GGA-PBE gives BaRhAgIn2 in I4mm a density of states within about 0.2 eV of the Fermi level of 0.605 states/eV per atom. GGA-PBEsol predicts that NbRu3Al2 in Cmmm (+1.2% uniaxial strain along [001]) has a density of states within about 0.2 eV of the Fermi level of 0.374 states/eV per atom, an energy relative to the unstrained cell of 1.856 meV/atom and a uniaxial stress, positive in tension of 3.628 GPa.